{"compound": "Li", "space_group": "Im-3m", "system": "neutral Li interstitial, 54-atom cell", "method": "WC", "density of states within about 0.4 eV of the Fermi energy [states/eV per atom]": 0.465}
{"compound": "CoNiGeSi", "space_group": "Pmc2_1, No. 26", "method": "PET-OMat-S (machine-learned potential)", "remark": "without LO-TO splitting", "highest phonon wavenumber at q = 0 (without LO–TO splitting) [cm^-1]": 384}
{"compound": "Ni2AlBi", "space_group": "Pmn2_1, No. 31", "system": "(100) facet, thickness t = 5.9 Å", "method": "DFT (LDA)", "surface energy γ [J/m^2]": 1.3}
{"compound": "CoNiB2", "space_group": "Pmn2_1, No. 31", "system": "(100) facet, thickness t = 8.9 Å", "method": "DFT-PBEsol", "electronic DOS g(EF) [states/eV per atom]": 0.585}